monoclinic Hf<sub>5</sub>C<sub>2</sub>N<sub>3</sub> in C2/m, S<sub>N</sub> center (site 1 of 2), 1 in 9 by PBEsol -> DOS within ~0.4 eV of E<sub>F</sub> 0.235 states/eV per atom
fcc elemental magnesium, Li<sub>Mg</sub> center, 1 in 27 by PBEsol -> DOS within ~0.4 eV of E<sub>F</sub> 0.476 states/eV per atom
hexagonal TaPbS<sub>2</sub> in P6<sub>3</sub>/mmc, Ga<sub>Pb</sub> center, 12.5% Ga by PBE (remark: doubtful) -> DOS within ~0.4 eV of E<sub>F</sub> 0.348 states/eV per atom
monoclinic HfTa<sub>2</sub>C<sub>3</sub> in P2/m, neutral V<sub>C</sub> center (site 3 of 4), 24-atom cell by PBE -> DOS within ~0.4 eV of E<sub>F</sub> 0.304 states/eV per atom
tetragonal Pt<sub>5</sub>Rh<sub>3</sub> in I4/mmm, neutral O<sub>i</sub> center, 32-atom cell by r2SCAN -> DOS within ~0.4 eV of E<sub>F</sub> 1.424 states/eV per atom
orthorhombic Ti<sub>3</sub>MoAl<sub>8</sub> in Imm2, neutral V<sub>Al</sub> center (site 1 of 8), 24-atom cell by PBEsol -> DOS within ~0.4 eV of E<sub>F</sub> 0.538 states/eV per atom
rhombohedral AlNbCSi in R3m, neutral Al<sub>Si</sub> center, 28-atom cell by vdW-DF-cx -> DOS within ~0.4 eV of E<sub>F</sub> 0.287 states/eV per atom
hexagonal NbWS<sub>2</sub>Se<sub>2</sub> in P-6m2, neutral S<sub>Se</sub> center, 24-atom cell by PBE+D3(BJ) -> DOS within ~0.4 eV of E<sub>F</sub> 0.386 states/eV per atom